Computed values

[HSE06 hybrid DFT] (110) GaRh2Ta surface (space group No. 123), thickness t = 6.1 Å: density of states within about 0.2 eV of the Fermi level = 0.418 states/eV per atom
[DFT (PBEsol)] (110) AgNiPt4 surface (space group No. 123), thickness t = 7.8 Å: density of states within about 0.2 eV of the Fermi level = 1.416 states/eV per atom, spin polarisation near the Fermi level = -23.61 %, largest spin moment on one atom = 0.753 μB
[HSEsol] (100) FO4Rb3 surface (space group No. 139), thickness t = 6.1 Å: density of states within about 0.2 eV of the Fermi level = 0.504 states/eV per atom
[MS0] (010) Ag4AlAu surface (space group No. 65), thickness t = 12.5 Å: density of states within about 0.2 eV of the Fermi level = 0.301 states/eV per atom
[DFT (PBEsol)] Ti4CoCu3 (space group I4mm), (100) surface, 4.3 Å film: density of states within about 0.2 eV of the Fermi level = 1.012 states/eV per atom
[r2SCAN meta-GGA] (100) AuMnZn2 surface (space group No. 119), thickness t = 8.0 Å: density of states within about 0.2 eV of the Fermi level = 0.408 states/eV per atom, spin polarisation near the Fermi level = -21.69 %, largest spin moment on one atom = 4.364 μB
[DFT-LDA] (110) Ca5GeZn4 surface (space group No. 123), thickness t = 5.1 Å: density of states within about 0.2 eV of the Fermi level = 0.663 states/eV per atom
[r2SCAN+SOC] (101) AlAsZr4 surface (space group No. 124), thickness t = 8.4 Å: density of states within about 0.2 eV of the Fermi level = 0.806 states/eV per atom
[HSE06 hybrid DFT] (100) Cu3Ni4 surface (space group No. 139), thickness t = 4.9 Å: density of states within about 0.2 eV of the Fermi level = 0.328 states/eV per atom, spin polarisation near the Fermi level = -5.32 %, largest spin moment on one atom = 1.051 μB
[HSE06 hybrid DFT] (010) CoCu4Ni surface (space group No. 8), thickness t = 6.1 Å: density of states within about 0.2 eV of the Fermi level = 0.199 states/eV per atom, spin polarisation near the Fermi level = 7.05 %, largest spin moment on one atom = 2.170 μB
[HSE06 hybrid DFT] (11-20) Fe2MnNi surface (space group No. 187), thickness t = 3.7 Å: density of states within about 0.2 eV of the Fermi level = 0.290 states/eV per atom, spin polarisation near the Fermi level = -21.52 %, largest spin moment on one atom = 4.055 μB
[vdW-DF3-opt1] Mo5W2 (space group No. 139) (remark: doubtful): density of states within about 0.2 eV of the Fermi level = 0.558 states/eV per atom
[r2SCAN+rVV10] (010) Co2Ge3RhSc3 surface (space group No. 38), thickness t = 11.0 Å: density of states within about 0.2 eV of the Fermi level = 0.755 states/eV per atom
[MS-PBEl] (110) ordered W0.5Mo0.5Si surface (space group No. 99), thickness t = 6.7 Å (remark: doubtful): density of states within about 0.2 eV of the Fermi level = 0.545 states/eV per atom
[HSE06 hybrid DFT] InMgPt2, (100)-cut slab, thickness ≈ 8 Å, indexed as {110} in the underlying tetragonal cell, Cd substituted for the outermost In: density of states within about 0.2 eV of the Fermi level = 0.287 states/eV per atom
[DFT-LDA] TiF (space group R-3m), sheet, 1 layer: density of states within about 0.2 eV of the Fermi level = 0.339 states/eV per atom